gaseous MoCp2Cl⁺, singlet, cation of: chlorobis(cyclopentadienyl)molybdenum
functional: B2GP-PLYP-D3(BJ)//ωB97X-D3(BJ)
remark: a ground state's spin is unsure
electronic energy of the triplet relative to the singlet: 0.23 eV